Simulation summary

According to r2SCAN+rVV10, monoclinic C3H6N6O5 [P21/c, monoclinic] has an E_form of -0.27 eV per atom.